{"formula": "BaSr₂Ti₂O₇", "sg": "I4/mmm, No. 139", "case": "no spin", "xc": "r2SCAN", "mass per unit volume [g/cc]": 5.41, "crystal binding energy relative to isolated atoms [eV/atom]": 6.28}
{"formula": "Se2IBr2Cl", "sg": "R3", "xc": "r²SCAN+D4", "mass per unit volume [g/cc]": 3.92, "energy relative to competing phases [meV atom⁻¹]": 127}
{"formula": "KGd(SeO₄)₂", "sg": "P3̄m1, No. 164", "xc": "r2SCAN", "total magnetic moment per atom [μB per atom]": 0.58}
{"formula": "NaFe₂F₆", "sg": "P2, No. 3", "xc": "r²SCAN+U", "total magnetic moment per atom [μB per atom]": 0.00}
{"formula": "Cd₂AuI₇", "sg": "I2₁2₁2₁, No. 24", "xc": "PBE", "volume [Å³/atom]": 163.1}
{"formula": "LuOF", "sg": "P4/nmm", "xc": "DD-r²SCANH with spin-orbit coupling", "difference between the lowest direct and fundamental band gaps (E_dir − E_g) in DD-r2SCANH [eV]": 0.18}
{"formula": "IrBS₃", "sg": "C2/c, No. 15", "xc": "r2SCAN", "mass per unit volume [g/cc]": 6.58, "energy relative to competing phases [meV atom⁻¹]": 125, "crystal binding energy relative to isolated atoms [eV/atom]": 4.81}
{"formula": "chalcopyrite-type CuPN₂", "xc": "HSEsol", "calculated smallest direct band-gap energy E_g,dir [eV]": 3.65, "mass per unit volume [g/cc]": 5.42}
{"formula": "RaSrI₃", "sg": "Cmc2₁, No. 36", "xc": "r²SCAN+rVV10", "mass per unit volume [g/cc]": 5.30, "energy relative to competing phases [meV atom⁻¹]": 41, "crystal binding energy relative to isolated atoms [eV/atom]": 3.38}
{"formula": "Be₂PN₃", "sg": "Cmc2₁, No. 36", "xc": "the RPA on formation and cohesion (on PBEsol's orbitals)", "RPA formation energy [eV/atom]": -1.07, "cohesive energy in the random-phase approximation [eV/atom]": 5.11}
{"formula": "KNaSeS", "sg": "P63mc", "xc": "HSE06", "calculated E_gap [eV]": 1.86}
{"formula": "NaIrAsO₆", "sg": "P312, No. 149", "xc": "r2SCAN", "calculated smallest direct band-gap energy E_g,dir [eV]": 0.49}
{"formula": "Fr₂MgSnTe₄", "sg": "C2/c, No. 15", "xc": "r²SCAN+rVV10", "formation energy per atom [eV/atom]": -0.90}
{"formula": "LuPt2Sn", "sg": "P63/mmc", "xc": "PBE", "mass per unit volume [g/cc]": 14.17, "energy relative to competing phases [meV atom⁻¹]": -18, "crystal binding energy relative to isolated atoms [eV/atom]": 5.57, "electronic DOS g(E_F) [per eV per atom]": 0.43}
{"formula": "Si₃O₅(OH)₂", "sg": "C2, No. 5", "xc": "r2SCAN", "ε_inf": 2.30}
{"formula": "NaUO₂Cl₂", "sg": "Amm2, No. 38", "xc": "r2SCAN", "mass per unit volume [g/cc]": 4.25, "energy relative to competing phases [meV atom⁻¹]": 30, "crystal binding energy relative to isolated atoms [eV/atom]": 5.20}